First-principles data

In$_2$O$_3$ in the amorphous phase, O atom (bonded to 4 In; 3.70 Å from the defect) at interstitial H (charge +1; as a hydroxyl; nearest metals In at 2.6 Å, In at 2.6 Å, In at 2.9 Å, In at 3.0 Å and In at 3.2 Å) by r²SCAN (remark: such values missed their lab check; a learned potential made the glass) -> ¹⁷O quadrupolar coupling constant C_Q 2.60 MHz, electric-field-gradient (EFG) asymmetry η 0.36
Sn-substituted In$_2$O$_3$ (Ia-3, 6.25% of the In sublattice, dopant concentration 1.9×10²¹ cm⁻³), neutral impurity under periodic boundary conditions, site surrounded by 6 O, site-symmetry group -3, cell held at the undoped r2SCAN lattice, without spin-orbit coupling by HSE06 on r²SCAN geometries (remark: not checked against measurements; another form is close in energy, and other methods may prefer it) -> electron Fermi energy (E$_F$ − E$_c$) with the donors replaced by host atoms and their electrons compensated by jellium 1.774 eV
Ga$_2$O$_3$ in the amorphous phase, Ga atom (with a share of the trapped electrons; neighbours O at 1.86, 1.94, 1.94 and 2.12 Å; nearest metal Ga at 2.54 Å; 1.7 Å from the defect) at an O vacancy (charge 0; the missing O was bonded to 3 Ga; nearest metals Ga at 1.5 Å, Ga at 1.7 Å, Ga at 2.0 Å, Ga at 2.8 Å and Ga at 3.1 Å) by HSE06 on r²SCAN geometries (remark: such values missed their lab check; a learned potential made the glass) -> gallium-71 quadrupolar coupling C_Q -15.6 MHz, electric-field-gradient (EFG) asymmetry η 0.58
amorphous InGaZnO_x (In/Ga/Zn molar ratio 10/1/1), O atom (bonded to 4 In; 3.13 Å from the defect) at an O vacancy holding one H (charge -1; as H on metal; the missing O was bonded to 4 In; nearest metals In at 2.2 Å, In at 2.2 Å, In at 2.2 Å, In at 2.3 Å and In at 3.6 Å) by LAK on r²SCAN geometries (remark: such values missed their lab check; a learned potential made the glass; it may ionize in a larger cell; metals trap two of the electrons, and in HSE06 such forms are almost never as stable as charge +1; the sign means little, as η is near 1) -> ¹⁷O quadrupolar coupling constant C_Q 1.50 MHz
bare Mo(110), C atom (bonded to 3 H and Pt) of intact adsorbed Pt(MeCp)Me3, coverage 0.89 per nm² by RPBE ΔSCF on r²SCAN+rVV10 geometries (remark: its lab check passed, but had no case like this; partly dissociated, with a bond stretched by over 18%) -> C 1s XPS peak position on a Fermi-referenced binding-energy scale calibrated with one measured line 283.46 eV
low-density a-InGaZnO$_4$ model with ρ = 5.24 g·cm⁻³, O atom (bonded to 2 In and 1 Zn; to 3 In and 1 Zn without the defect; 2.35 Å from the defect) at an O vacancy (charge +2; the missing O was bonded to 2 In and 2 Zn; nearest metals In at 2.0 Å, Zn at 2.2 Å, Zn at 2.3 Å, Ga at 3.4 Å and Ga at 3.8 Å) by r²SCAN (remark: not checked against measurements; a learned potential made the glass; includes a lasting rearrangement of the glass; without the cell's charged background, about 0.2 eV higher per unit of positive charge; with the core hole its sign may differ) -> initial-state O 1s core-level binding energy shift relative to the O average in the defect-free film 0.51 eV, initial-state chemical shift of the O 1s XPS binding energy from the same atom's defect-free value 0.67 eV
Ir on W's site in amorphous Ni55W45, mean over sites by PBEsol on r²SCAN geometries (remark: not checked against measurements; a learned potential made the glass; only 1 site gave a value) -> substitution energy relative to bulk Ir and bulk W -0.26 eV
CoAl in Pm-3m, cleavage on the (111) plane, cut between atomic planes 0.81 Å apart, with Al outermost on one side and Co on the other by RPBE on rescaled r²SCAN geometries (remark: not checked against measurements; may be of another magnetic state) -> Griffith work of fracture after relaxation in a 1×1 in-plane cell (both fracture surfaces together) 4.84 J m⁻², unrelaxed work of separation (both surfaces combined) 4.98 J m⁻², peak cohesive stress in unrelaxed cleavage, approximated by the stress at r2SCAN's peak-stress opening 31.0 GPa